When monoclinic Ti5O [C2/c, monoclinic] is calculated with r²SCAN, the stiffness matrix element C11 is 267 GPa, the stiffness matrix element C12 is 86.8 GPa, the stiffness matrix element C13 is 85.7 GPa, the stiffness matrix element C22 is 209 GPa, the stiffness matrix element C23 is 118 GPa and the stiffness matrix element C33 is 248 GPa.